DFT results

Compound & Symmetry & System & Functional & Remark & Energy relative to the P-3m1 order with 33% unlike pairs [meV/atom] \\
\hline
Ti2CN & P-3m1 & P-3m1 order with 100% unlike pairs & DFT-LDA & doubtful: it includes the strain energy of another functional's geometry & 14.10 \\